First-principles data

CuPN2(101) [I-42d] covered by GaSb(110) [F-43m] by r2SCAN+rVV10 → work of separation 1.41 J/m², shortest distance across 1.88 Å, interface dipole -0.72 eV
AgAlTe2(101) [I-42d] covered by ScAl3(110) [Pm-3m] by r2SCAN+rVV10 (remark: this method failed a lab check: work of separation) → work of separation 1.33 J/m²